Calculated properties

| crystal | space group | method | mean interatomic distance between indium and its 4 nearest neighbouring atoms [angstrom] |
|---|---|---|---|
| monoclinic MgInPO5 | P21/c | DFT (PBEsol) | 2.108 |